At the r²SCAN level, β-brass (CuZn) in Pm-3m shows a CIELAB lightness L* of 93, a CIELAB a* (+ red, − green) of -1, a b* value of 48 and a C*_ab of 48.
At the r²SCAN level, Ir6Nb7 in R-3m, #166 shows a CIELAB lightness L* of 82, a CIELAB a* (+ red, − green) of 2, a b* value of 1 and a C*_ab of 2.
According to r²SCAN, AgMoZr6 in I4/mmm, #139 has a CIELAB lightness L* of 82, a CIELAB a* (+ red, − green) of 0.00, a b* value of 3 and a C*_ab of 3.
According to r²SCAN, SnAlBa in Pnma, #62 has a CIELAB lightness L* of 73, a CIELAB a* (+ red, − green) of -2, a b* value of -2 and a C*_ab of 3.
According to r²SCAN, Zn3Pt4Nb in P4/mmm, #123 has a CIELAB lightness L* of 82, a CIELAB a* (+ red, − green) of -1, a b* value of 6 and a C*_ab of 6.
At the r²SCAN level, AuCu2Pt in Fm-3m, #225 shows a CIELAB lightness L* of 82, a CIELAB a* (+ red, − green) of 0.00, a b* value of 8 and a C*_ab of 8.
According to r²SCAN, Pt3CaSi2 in C2/m, #12 has a CIELAB lightness L* of 80, a CIELAB a* (+ red, − green) of 0.00, a b* value of 6 and a C*_ab of 6.
According to r²SCAN, CaLaPtAg in Amm2 has a CIELAB lightness L* of 73, a CIELAB a* (+ red, − green) of 1, a b* value of 2 and a C*_ab of 2.
According to r²SCAN, Pd3SnSb in Cm has a CIELAB lightness L* of 79, a CIELAB a* (+ red, − green) of 2, a b* value of 3 and a C*_ab of 3.
According to r²SCAN, Os3PuB2 in P6/mmm, #191 has a CIELAB lightness L* of 73, a CIELAB a* (+ red, − green) of 5, a b* value of 2 and a C*_ab of 5.
According to r²SCAN, Pd8GeP2 in C2/m, #12 has a CIELAB lightness L* of 78, a CIELAB a* (+ red, − green) of 0.00, a b* value of 6 and a C*_ab of 6.
According to r²SCAN, BiIn5Mg6 in Immm, #71 has a CIELAB lightness L* of 91, a CIELAB a* (+ red, − green) of 0.00, a b* value of -1 and a C*_ab of 1.